First-principles data

GGA-PBEsol predicts that SrAl<sub>4</sub>S<sub>7</sub> (C2/c) (-1% [010] uniaxial strain) has a strain energy E<sub>s</sub> of 0.392 meV per atom and a uniaxial normal stress (compression negative) of -0.530 GPa.